Calculations on an ordered monolayer of the carboxylic acid C13H26O2 (R-COOH → RCOO* + ½ H2, R = dodecyl) on bare Co(0001) surface (4.76 molecules per nm², 1 per cell) with rev-vdW-DF2 (remark: not checked against measurements; uncertain by about 0.2 μB) yield a change in the ferromagnetic slab's spin moment on coating of 0.0 μB per molecule.